Calculated properties

compound	symmetry	system	functional	remark	result
adsorbed BCl on Rh(100)	-	-	r²SCAN+rVV10//rev-vdW-DF2	the same calculation in rev-vdW-DF2 missed its lab check	E_form (ref. BH3(g), HCl(g), H2(g)) -3.35 eV
short-circuited RuO2(100)/Hf0.5Zr0.5O2(001)/RuO2(100) capacitor with a polar Pca2_1 film and O-terminated electrodes	-	8 cation planes thick, ordered alloy, rutile RuO2 strained to fit the film, abrupt single-domain model, polarization counted from cubic fluorite, with 1 O added for each outermost cation at its top interface, polarized toward the top interface	RPBE on r²SCAN+rVV10 geometries	not checked against measurements; carriers spilled into the film in r2SCAN+rVV10, so barriers and fields reflect a pinned band edge, not the interface	normal component of the electric field within the film (negative if directed against the polarisation) 8.2 MV/cm
wurtzite GaN	P63mc	tungsten at an interstitial site (W_i), charge +1, spin 1/2, about Cs symmetry, nucleus: Ga with 4 N at 1.89 to 1.98 Å and 1 W at 2.71 Å, 2.71 Å from the atom with the most spin	PBEsol on HSE06 geometries	the sign means little, as η is near 1	e²qQ/h for ⁶⁹Ga -25.7 MHz
one Cr atom on free-standing pristine monolayer 1H-MoS2, at 2% biaxial tension	-	where it lands	r²SCAN+rVV10	the spin state depends on the k-mesh	atomic moment of chromium by Hirshfeld analysis 4.25 μ_B; net spin moment 4 μ_B
amorphous In-Ga oxide (In:Ga = 1:2)	-	O atom (bonded to 2 Ga at 1.77 to 1.78 Å), defect-free, quenched sample 6	r²SCAN with semicore states	such values missed their lab check; a learned potential made the glass	C_Q (e²qQ/h) of ¹⁷O -6.67 MHz
diamond-cubic Ge	-	phosphorus–arsenic complex (P_Ge–As_Ge), net spin moment: 0 μB for charge +2, 1 μB for charge +1	r2SCAN meta-GGA	the pair isn't bound at some charges; from an extrapolated curve; such values missed their lab check	E_rel (q = +1, from the q = +2 geometry) 0.19 eV; electron–phonon coupling strength (Huang–Rhys factor) in charge state +1, from the geometry of charge state +2 14
ordered Hf0.5Zr0.5O2	Pc	tungsten–aluminum complex (W_Hf–Al_Zr), polar orthorhombic phase, Hf and Zr in alternate (001) planes, charge -1, spin 1, about C1 symmetry, nucleus: Al with 6 O at 1.89 to 2.08 Å, part of the defect, 3.19 Å from the atom with the most spin	PBEsol on HSE06 geometries	the isotropic part lacks core polarization	isotropic hyperfine parameter a for ²⁷Al 14.1 MHz; ²⁷Al anisotropic hyperfine constant b (A∥ = a + 2b) 0.73 MHz
monoclinic ZrO2	-	selenium on the oxygen site (Se_O), O site in a shell of 3 Zr, mean radius 2.09 Å, charge states +1 and 0 with net moments of 1 μB and 0 μB respectively	HISS	it has rearranged away from the named sites; one charge is never the lowest (negative U); the host also self-traps holes; such values missed their lab check	vertical emission energy for radiative capture of a hole by the defect in charge state 0 1.42 eV; E_abs for hole photoemission to the valence band from q = +1 (vertical) 3.85 eV
TS1 structure for attack of HF on Si(OH)3-OSi(OH)3 (a molecular model of SiO2) leading to Si–O cleavage in water	-	no further explicit waters, etchant at 1 mol/L, associative path; at this point: Si-F forms and H transfer	ωB97M-V/SMD//B3LYP-D4	-	Wiberg bond order between the central Si and the leaving O 0.76; q_IAO(central Si) 1.97 e; leaving O atom charge (IAO) -1.02 e; Wiberg index of the developing Si···F bond 0.19
amorphous InGaZnO4 with a surface OH density of 6.9 nm⁻²	-	band of the O-H stretch of hydrogen-bonded OH bonded to Ga and In (one mode per cell) at the reacting site after the step O-ZrCl3* + H2O → O-ZrCl2(OH)* + HCl (earlier: ZrCl4 binds at O-H and loses Cl as HCl), lateral cell size 1.2 nm²	rev-vdW-DF2	one small patch, and a learned potential made the glass; other bonds also changed, which the equation doesn't show; the product may have lower forms	mean bond distance of the stretching bonds 0.999 angstrom
tetragonal NbAl3	I4/mmm	gold impurity atoms dissolved, chemical potentials bounded by the elemental phases or spontaneous vacancy formation, competing compounds not considered	optB86b-vdW on r²SCAN geometries	the same calculation in r2SCAN missed its lab check	equilibrium activation energy Q for diffusion via Al vacancies in the Nb-rich limit, measured from its lowest-energy site 3.30 eV; equilibrium activation energy for diffusion by the Al vacancy mechanism, relative to its most stable site (Al-rich limit) 3.91 eV
elementary step SiH2I2* → SiHI2* + H* on the Si termination of TaSi2(10-12) at 6.5 nm⁻² I precoverage	-	simulation cell of 1.53 nm² in the surface plane	harmonic transition-state theory on optB88-vdW//rev-vdW-DF2	the same calculation in rev-vdW-DF2 missed its lab check on clean surfaces' barriers; the barrier may be far too high, as the path may not begin at the reactant's lowest pose; the surface itself rearranges; the search may have missed a lower arrangement of the layer; a lower path, on which other bonds change too, may exist; any barrier to entering the layer is left out	log10(sr) at 300 °C, with sr the reactive sticking coefficient without blocking by the layer -19.4
•Si≡O3 defect near the interface of SiO2 on Si-strained Si0.5Ge0.5(001)	-	3.6 Å into the amorphous SiO2 from interface 2, total charge 0, reaction: Si-H + NH3 → Si-NH2 + H2	r2SCAN meta-GGA	one path at one site in one model; the reactants have a lower arrangement; not checked against measurements	energy of the initial state with respect to a lone neutral passivated site and a free NH3 molecule 0.00 eV
amorphous oxide with a metal composition of In:Ga:Zn = 10:1:1	-	O atom (bonded to 2 In and 1 Ga; 3.57 Å from the defect) at interstitial H (charge +1; as a hydroxyl; nearest metals In at 2.8 Å, Zn at 2.8 Å, In at 2.9 Å, Ga at 3.4 Å and In at 3.7 Å)	LAK on r²SCAN geometries	such values missed their lab check; a learned potential made the glass; includes a lasting rearrangement of the glass	C_Q (e²qQ/h) of ¹⁷O 5.09 MHz
amorphous Ga-Zn oxide (Ga:Zn = 1:1)	-	O atom (bonded to 2 Ga and 1 Zn at 1.86 to 2.01 Å), defect-free, quenched sample 6	r²SCAN with semicore states	such values missed their lab check; a learned potential made the glass	C_Q (e²qQ/h) of ¹⁷O 4.81 MHz
amorphous InZnO_x (In/Zn = 1/3)	-	O atom (bonded to 2 In and 2 Zn; 2.83 Å from the defect) at interstitial H (charge -1; as H on metal; nearest metals Zn at 1.6 Å, Zn at 1.7 Å, Zn at 2.7 Å, In at 2.9 Å and Zn at 3.2 Å)	LAK on r²SCAN geometries	such values missed their lab check; a learned potential made the glass; usually not the lowest form at this charge; includes a lasting rearrangement of the glass	C_Q (e²qQ/h) of ¹⁷O 4.05 MHz
thermal ALD of W on W(110) from WF6, then H2	-	doses: 10 Pa for 2 s then 100 Pa for 10 s, with 5 s purges	a mean-field microkinetic model on RPBE//rev-vdW-DF2 (worse than guessing on published processes)	this model missed its lab check	onset temperature of the ALD window in a scan from 50 to 400 °C 200 °C; ALD process window, max. temperature (50–400 °C scanned) 400 °C
bare Cu(111)	-	Ni atom (bonded to 4 C, and to 3 Cu of the surface) of intact adsorbed Ni(CO)4, coverage 1.14 per nm²	r²SCAN+rVV10	-	shortest Ni–C bond length 1.77 angstrom; longest Ni-C bond distance 1.95 angstrom; minimum adsorbate–substrate bond length d(Ni–Cu) 2.52 angstrom; longest Ni–Cu bond length to the surface 2.54 angstrom; Δz above the uppermost heavy atom of the adsorbate-free surface 2.1 angstrom
O_i defect in amorphous In-Ga-Zn oxide, cation ratio In:Ga:Zn = 3:1:1	-	mean over 4 sites with 3 In around the defect's anion, Fermi level at the conduction band minimum, against ½O2	HSE06 hybrid DFT	a learned potential made the glass; not checked against measurements, and a related check on crystals missed	defect formation energy E^f[X^q] for q = -2 -0.55 eV
α-cristobalite SiO2(101) with 4.9 single silanols per nm²	-	reaction O-ZnMe* + NH3 → O-Zn(NH2)* + CH4 (co-reactant's ligand exchange; following O-H* + ZnMe2 → O-ZnMe* + CH4; the grafted Zn is bonded to one O of the surface), 1.63 nm² cell	HSE06-D3(BJ)//r²SCAN+rVV10 with a CCSD(T) cluster correction	r2SCAN+rVV10 missed its lab check on barriers	energy barrier relative to the adsorbed reactants 1.13 eV; ETS relative to the separated reactants 0.17 eV; backward barrier from an intermediate 1.52 eV; overall barrier Eb (biggest climb from any state to a downstream state, up to and including desorption) 1.13 eV
cubic C	Fd-3m	sulfur–sulfur complex (S_C–S_C), charge -1, spin 1/2, about Cs symmetry, nucleus: C with 2 C at 1.48 Å and 2 S at 1.66 to 1.92 Å, 1.66 Å from the atom with the most spin, mean of 2 alike	r²SCAN on HSE06 geometries	in a test radical the isotropic part was over 25% off the all-electron value	isotropic HFCC for ¹³C 27.8 MHz; dipolar part of the ¹³C hyperfine interaction, (A∥ − A_iso)/2 11.1 MHz
Ru(PF3)5* dissociation to Ru(PF3)4* + PF3* on PF3-precovered Ru(0001) (1.9 PF3 nm⁻²)	-	simulation cell of 1.59 nm² in the surface plane	r²SCAN+rVV10//rev-vdW-DF2	the same calculation in rev-vdW-DF2 missed its lab check on clean surfaces' barriers; the saddle is mainly another motion than the bond's breaking; further bonds break past the saddle	forward activation barrier from the adsorbed reactant 0.04 eV
the gas-phase oxidative addition RhCl3 + N2H4 → Rh(NH2)2Cl3	-	-	ωB97X-D3(BJ)	-	interatomic distance of the second reactant's N–N bond involved in the reaction 1.42 angstrom; Mayer bond order for the N-N bond of the second reactant that undergoes reaction 1.08; q_Hirshfeld(N) at the reaction site in reactant 2 -0.23 e
V_O + H, one H captured by an O vacancy, in amorphous InGaSnZnO (In:Ga:Sn:Zn = 2:1:1:2)	-	charge state -1, H bonded to In (1.75 Å) and Zn (2.10 Å), closest O 2.71 Å away from H	r2SCAN meta-GGA	a learned potential made the glass; this method's wavenumbers just missed their lab check	highest-frequency H vibrational mode (harmonic) 1682 cm-1; Bader charge of H -0.41 e